Calculated properties

With r²SCAN with semicore states, we obtain for an O atom (bonded to 2 In and 1 Ga at 1.83 to 2.13 Å) in low-density amorphous InGaZnO4 (5.53 g/cm³) (pristine, quenched model 2) (remark: such values missed their lab check; a learned potential made the glass) a ¹⁷O NMR quadrupolar coupling parameter C_Q of 4.37 MHz.